{"formula": "ZrTiZnN", "sg": "Cmcm", "xc": "r²SCAN", "magnitude of the Ti quadrupole coupling constant [MHz]": 14.8, "highest NQR transition frequency for Ti [MHz]": 3.04, "Zn-site V_zz [×10²¹ V/m²]": 4.63, "η_Q(Zn)": 0.13, "magnitude of the Zn quadrupole coupling constant [MHz]": 13.7, "highest NQR transition frequency for Zn [MHz]": 4.08}
{"formula": "Na2Ca2F7", "sg": "P-4m2", "xc": "r²SCAN", "magnitude of the Ca quadrupole coupling constant [MHz]": 0.699, "highest NQR transition frequency for Ca [MHz]": 0.144}
{"formula": "MgZn5Al", "sg": "Pnma", "xc": "r²SCAN", "magnitude of the Al quadrupole coupling constant [MHz]": 5.13, "highest NQR transition frequency for Al [MHz]": 1.51}
{"formula": "Ni6Ga2N", "sg": "P4/mmm", "xc": "r²SCAN", "magnitude of the N quadrupole coupling constant [MHz]": 0.828, "highest NQR transition frequency for N [MHz]": 0.621}
{"formula": "HfCuGaAl", "sg": "Pmmm", "xc": "r²SCAN", "magnitude of the Cu quadrupole coupling constant [MHz]": 15.6, "highest NQR transition frequency for Cu [MHz]": 7.95, "Ga-site V_zz [×10²¹ V/m²]": 8.86, "η_Q(Ga)": 0.09, "magnitude of the Ga quadrupole coupling constant [MHz]": 36.6, "highest NQR transition frequency for Ga [MHz]": 18.3}
{"formula": "YNiRuB2", "sg": "I-4m2", "xc": "r²SCAN", "magnitude of the B quadrupole coupling constant [MHz]": 0.951, "highest NQR transition frequency for B [MHz]": 0.515}
{"formula": "CsCoOsP2", "sg": "I-4m2", "xc": "r²SCAN", "magnitude of the Co quadrupole coupling constant [MHz]": 11.0, "highest NQR transition frequency for Co [MHz]": 2.35, "P-site V_zz [×10²¹ V/m²]": -3.24, "η_Q(P)": 0.87}
{"formula": "BaRu2Xe5F22", "sg": "Fmmm", "xc": "r²SCAN", "magnitude of the Ru quadrupole coupling constant [MHz]": 32.5, "highest NQR transition frequency for Ru [MHz]": 9.75}